[r2SCAN+rVV10] rock-salt lead sulfide, substitutional Ta on the Pb site: d_min(Ta–S), q = +3 = 2.47 angstrom, displacement of Ta from the lattice site in charge state +3 = 0.01 angstrom